| formula | symmetry | case | functional | remark | result |
|---|---|---|---|---|---|
| amorphous In-Ga oxide (In:Ga = 1:2) | - | Ga atom (bonded to 4 O at 1.79 to 1.91 Å), defect-free, quenched sample 3 | r²SCAN with semicore states | such values missed their lab check; a learned potential made the glass | gallium-71 quadrupolar coupling C_Q -19.8 MHz |
| moly disilicide | I4/mmm | free-standing (110) slab, 2.27 nm thick,, 10-layer slab | RPBE on rescaled r²SCAN geometries | this method missed its lab check on elements' work functions | work function 3.99 eV |
| aqueous-phase Y–O bond scission by HF + H<sub>3</sub>O⁺ in the Y<sub>2</sub>O<sub>3</sub> model cluster YF<sub>2</sub>(H<sub>2</sub>O)-OY(OH)<sub>2</sub>(H<sub>2</sub>O) | - | via initial addition of the incoming ligand to the metal, 1 M etchant as a preformed complex, 3 added explicit waters | LC-ωPBE-D3(BJ)/SMD//B3LYP-D4 | this method missed its lab check; includes the metal's uptake of water; the metal may hold too few waters; forms with a further bridge, which can be much lower, were left out | complexation free energy at 25 °C (reactant complex minus separated reactants) -190.7 kJ/mol; activation free energy from the separated reactants to the first transition state (Y–F bond formation) at 25 °C -168.0 kJ/mol; ΔG<sub>PC</sub> relative to isolated reactants (T = 25 °C) -195.1 kJ/mol |
| (111) slab in vacuum with 5 cation layers cleaved from bulk cubic ZrO<sub>2</sub> (space group P-43m) | - | biaxially strained by -4.5%, unterminated, symmetry kept | PBEsol on r²SCAN+rVV10 geometries | not checked against measurements; keeps its phase only while its symmetry is held | surface energy σ (mean of both faces, relative to the equally strained crystal) 0.75 J m-2; total energy referenced to the zero-strain bulk monoclinic phase (space group P21/c) 383.0 meV per cation; vacuum level of the positively polarized surface relative to the negatively polarized surface 0.34 eV |
| rock-salt MgO with 4 Zn for Mg in 16 formula units | - | one quasi-random cell, stress-free, space group Fmm2, pseudocubic axes a ≤ b ≤ c | DFT-PBEsol | not checked against measurements | cell parameter a 4.225 Å; b lattice parameter 4.225 Å; c-axis lattice constant 4.225 Å; volume per formula unit 18.85 Å3 |
| carborundum | P6<sub>3</sub>mc | indium on the silicon sublattice at a threading edge dislocation with b = 1/3⟨11-20⟩, 4H stacking, [0001] line with b = 1/3⟨11-20⟩, glide on (1-100), lowest-energy reconstruction found for the core, single defect per 10.1 Å length of dislocation | DFT-r2SCAN | - | d<sub>NN</sub>(In), bulk, q = -1 2.13 Å; Löwdin charge of In in the bulk, charge state -1 0.66 e |
| aluminium nitride | P6<sub>3</sub>mc | N interstitial at an a-type TED, Burgers vector 1/3⟨11-20⟩, line along [0001], glide plane (1-100), core structure: 4 ring, one defect per 10.0 Å of line | DFT-r2SCAN | not checked against measurements | Fermi level above the bulk VBM at which the defect in the bulk changes between charge states -1 and -3 4.38 eV |
| third transition state in the aqueous cleavage of the Hf-N bond of Hf(OH)3-NHHf(OH)3 (a cluster model of the oxidised surface of a nitride of Hf) by H2O2 (keeping its O-O bond) | - | 3 further explicit waters, etchant at 1 mol/L, a path on which the metal first binds the new group; at this point: H transfer | ωB97M-V/SMD//B3LYP-D4 | - | Wiberg bond order (WBO) of the hafnium–nitrogen bond to the leaving group 0.46; net atomic charge of the hafnium centre from intrinsic atomic orbitals 1.66 e; IAO-derived partial atomic charge on the N being displaced -1.00 e |
| polar orthorhombic (Pca21) ZrO2 with Mg on 6.25% of the cation sites and compensating vacancies on 3.12% of the O sites | - | (111) film at 0% biaxial strain, one quasi-random Zr30Mg2O62 cell, uniform polarization reversal with the polar and spacer layers swapping roles | HSE06 on r²SCAN+rVV10 geometries | - | theoretical energy gap (at the transition state) 5.24 eV |
| NH<sub>3</sub>(ads) → NH<sub>2</sub>(ads) + H(ads) on acetylacetonate-covered Mo(321) (1.8 ligands/nm²) | - | 1.67 nm² cell, acac: acetylacetonate | rev-vdW-DF2 | this method missed its lab check on clean surfaces' barriers; the layer has a lower arrangement that the search missed | forward activation barrier from the adsorbed reactant 0.66 eV; activation barrier for the back reaction starting from separately adsorbed products 2.10 eV |
| bilayer of a-HfO<sub>2</sub> on top of a-Al<sub>2</sub>O<sub>3</sub> | - | O atom (bonded to 2 Al at 1.75 to 1.76 Å and 1 Hf at 2.11 Å; 2.4 Å from the defect's centre; 0.9 Å into the amorphous Al2O3 from the interface) at interstitial H (charge -1; 0.2 Å into the amorphous HfO2 from the interface) in a stack | r²SCAN ΔSCF on HSE06 geometries | atoms' shifts narrowly missed their lab check; one small model of the interface; includes a wider rearrangement of the stack | E<sub>B</sub>(O 1s, with defect) − E<sub>B</sub>(O 1s, same atom without defect) -0.54 eV |
| Ga-Zn-O in the amorphous phase (Ga:Zn at. ratio 2:1) | - | O atom (bonded to 3 Ga; 3.88 Å from the defect) at an O vacancy (charge +2; the missing O was bonded to 2 Ga and 1 Zn; nearest metals Zn at 1.8 Å, Ga at 2.1 Å, Ga at 2.6 Å, Zn at 3.0 Å and Ga at 3.3 Å) | HSE06 on r²SCAN geometries | such values missed their lab check; a learned potential made the glass | ¹⁷O C_Q 4.95 MHz |
| ordered Hf<sub>0.5</sub>Zr<sub>0.5</sub>O<sub>2</sub> | Pc | (H<sub>i</sub>–Al<sub>Zr</sub>) defect complex, overall spin moment 0 μB when the defect charge is 0, 1 μB when it is -1 | DFT-r2SCAN | one charge is never the lowest (negative U); one charge would lose its carrier to a band; from an extrapolated curve; such barriers missed their lab check, and real ones can be far lower | height of the crossing point above the initial-state minimum in the configuration coordinate diagram, electron capture at q = 0 0.25 eV; activation barrier for capture of an electron at charge 0, Marcus model 0.26 eV |
| slab of Pca2_1 Hf<sub>0.5</sub>Zr<sub>0.5</sub>O<sub>2</sub>(001) in contact on both sides with the Si face of short-circuited CoSi<sub>2</sub>(001) electrodes | - | 8 cation planes thick, ordered alloy, fluorite-type CoSi2 strained to fit the film, abrupt single-domain model, polarization counted from cubic fluorite, with 1/2 H added for each outermost cation at its top interface, polarized toward the top interface | PBEsol with a finer k-mesh on r²SCAN+rVV10 geometries | not checked against measurements; the electrode is strained by up to 5.1%; includes any change in the interface's reconstruction | energy of hydrogenating the interface from its stoichiometric state, referenced to H<sub>2</sub> at 0 K, uncorrected 0.36 eV per H added |
| fluorine-terminated bixbyite-type In<sub>2</sub>O<sub>3</sub>(111) with a F surface density of 3.4 nm⁻² | - | top In atom (originally bonded to 3 O and 3 F) carrying 3 NH2 (the surface has 3 F fewer), 1.78 nm^2 surface supercell | r²SCAN+rVV10 | - | net Bader charge on the In atom 1.89 e; overall QTAIM (Bader) charge of the ligands -1.62 e; outward displacement of the In atom 0.27 Å; minimum bond length of the In atom to the surface 2.19 Å; remaining surface coordination of the In atom, ligands excluded 3 |
| reaction AlH(CH3)2* → AlH(CH3)* + CH3* on Al-terminated θ-CuAl2(001) precovered with 3.8 (Cp) per nm² | - | cell cross-section 1.83 nm^2 | rev-vdW-DF2 | the barrier may be far too high, as the path may not begin at the reactant's lowest pose; the saddle has no imaginary mode on a rigid slab; the surface itself rearranges; the layer rearranges into a higher form than its reference, and a lower one may exist; the search may have missed a lower arrangement of the layer | stretched Al-C bond length in the TS geometry (bond breaking) 2.62 Å; Bader charge on the adsorbate in the transition state (net) -0.08 e; ZPE difference between transition state and initial state 0.03 eV |